rev-vdW-DF2 predicts that CH$_3$(ads) on PF$_3$-precovered Ru(0001) with a PF$_3$ areal density of 2.9 × 10^14 cm⁻² (in-plane cell area 1.02 nm²) has a shortest C–Ru bond length between adsorbate and surface of 2.29 Å and a longest intra-adsorbate C-H bond length of 1.13 Å.
r2SCAN+rVV10//rev-vdW-DF2 predicts that the reaction SiH3CH3* → CH3* + SiH3* on Si-terminated NiSi2(111) precovered with 5.2 CH3 per nm² (1.15 nm² cell) (remark: the same calculation in rev-vdW-DF2 missed its lab check on clean surfaces' barriers) has a reaction barrier measured from the adsorbed reactant of 1.83 eV, a reverse activation energy relative to the separately adsorbed products of 2.40 eV and an apparent activation energy relative to the gas-phase reactant of 1.54 eV.
HSE06 hybrid DFT predicts that the P$_{O}$ defect in tetragonal TiPbO$_3$ (Wyckoff 2c, CN = 2 (Ti), d$_{avg}$ = 1.97 Å) has a nearest-neighbour P–O distance, charge state +7 of 1.62 Å, a displacement of P from the lattice site in charge state +7 of 1.98 Å, a nearest-neighbour P–O distance, charge state +5 of 1.70 Å, a displacement of P from the lattice site in charge state +5 of 1.97 Å, a nearest-neighbour P–Ti distance, charge state -1 of 2.29 Å and a displacement of P from the lattice site in charge state -1 of 0.25 Å.
PBEsol on HSE06 geometries gives the V$_{As}$–Mg$_{Ga}$ pair in zinc-blende GaAs (charge +1, spin 1/2, about C3v symmetry, nucleus: As with 4 Ga at 2.45 to 2.46 Å, 6.03 Å from the atom with the most spin, mean of 6 alike) (remark: this charge is never the stable one; not fully relaxed) a ⁷⁵As nuclear quadrupole coupling constant of 10.2 MHz and an integrated spin magnetization in the atom's Voronoi volume of 0.004 electrons.
a collision-limit estimate on CCSD(T)//PBE0-D3(BJ) gives the gas-phase reaction Mo(CO)5(CNMe) → Mo(CO)4(CNMe) + CO (CNMe: methyl isocyanide) (remark: not checked against measurements) an upper-bound log10 k(p→∞) at 200 °C, with k in s⁻¹ of 1.0, an upper-bound log10 k(p→∞) at 300 °C, with k in s⁻¹ of 4.1 and an upper-bound log10 k(p→∞) at 400 °C, with k in s⁻¹ of 6.2.
transition-state theory on RPBE//r2SCAN+rVV10 predicts that the reaction O-H* + (O)2SiH(NMe2)* → (O)3SiH* + HNMe2 (later ligand exchange; following O-H* + SiH(NMe2)3 → O-SiH(NMe2)2* + HNMe2 and then O-H* + O-SiH(NMe2)2* → (O)2SiH(NMe2)* + HNMe2; the grafted Si is bonded to two O of the surface) on (0001) surface of α-Al$_2$O$_3$, hydroxylated with 15.3 bridging OH per nm² (in-plane supercell area of 1.37 nm²) (remark: r2SCAN+rVV10 missed its lab check on barriers; a higher saddle may lie on the way) has a base-10 logarithm of the rate constant in s⁻¹ for crossing the activation barrier at 100 °C of 2.1, a base-10 logarithm of the rate constant in s⁻¹ for crossing the activation barrier at 200 °C of 4.3, a base-10 logarithm of the rate constant in s⁻¹ for crossing the activation barrier at 300 °C of 5.8 and a base-10 logarithm of the rate constant in s⁻¹ for crossing the activation barrier at 400 °C of 6.8.
harmonic transition-state theory on RPBE//rev-vdW-DF2 predicts that the reaction CH2CHCCH* → CHCHCCH* + H* on Al-terminated NiAl(100) has a log10 of the forward rate coefficient in s⁻¹ at 200 °C of 1.9, a log10 of the forward rate coefficient in s⁻¹ at 300 °C of 3.9, a log10 of the forward rate coefficient in s⁻¹ at 400 °C of 5.4, a log10 of the reverse rate constant in s⁻¹ at 300 °C, per site at unit coverages of 3.3 and a log10 of the reactive sticking probability at 300 °C of 0.0.
harmonic transition-state theory on optB88-vdW//rev-vdW-DF2 predicts that CHNH(a) → CNH(a) + H(a) on RuAl(110)-Al/Ru (remark: the same calculation in rev-vdW-DF2 missed its lab check on barriers) has a log10 of the forward rate coefficient in s⁻¹ at 200 °C of 7.2, a log10 of the forward rate coefficient in s⁻¹ at 300 °C of 8.6, a log10 of the forward rate coefficient in s⁻¹ at 400 °C of 9.5 and a log10 of the reverse rate constant in s⁻¹ at 300 °C, per site at unit coverages of 6.6.